Calculated properties

| formula | symmetry | case | method | remark | result |
|---|---|---|---|---|---|
| anatase titanium dioxide | I41/amd | Ti-site Co (Co_Ti), net spin 4 μB at charge -1 and 3 μB at charge -2 | HISS + one-dimensional multiphonon theory with HSE06 coupling | the host also self-traps holes; other routes probably dominate; such values missed their lab check badly, and real capture can be far faster | direct MPE hole capture cross section at room temperature (initial charge -2) 4.7e-21 cm² |
| monoclinic zirconia | - | Zr-site Sr (Sr_Zr), net spin 0 μB at charge 0 and 1 μB at charge -1, in a metastable form at charge 0 | r2SCAN + one-dimensional multiphonon theory with HSE06 coupling | one charge is never the lowest (negative U); the host also self-traps holes; other routes probably dominate; such values missed their lab check badly, and real capture can be far faster | direct MPE hole capture cross section at room temperature (initial charge -1) 2.5e-21 cm² |
| bixbyite In2O3 | Ia-3 | Tc on In's site, on the In site with 6 O neighbours at a mean 2.19 Å, net spin 2 μB at charge +2 and 3 μB at charge +1, in a metastable form at charge +1 | r2SCAN + one-dimensional multiphonon theory with HSE06 coupling | from an extrapolated curve; other routes probably dominate; such values missed their lab check badly, and real capture can be far faster | direct MPE electron capture cross section at room temperature (initial charge +2) 1.1e-18 cm² |
| monoclinic hafnium oxide | - | oxygen divacancy (Va_O–Va_O), on the O site with 4 Hf neighbours at a mean 2.20 Å and the O site with 4 Hf neighbours at a mean 2.20 Å, net spin 0 μB at charge -2 and 1 μB at charge -3 | r2SCAN + one-dimensional multiphonon theory with HSE06 coupling | the spin is unsure; one charge would lose its carrier to a band; such values missed their lab check badly, and real capture can be far faster | direct MPE electron capture cross section at room temperature (initial charge -2) 3.9e-22 cm² |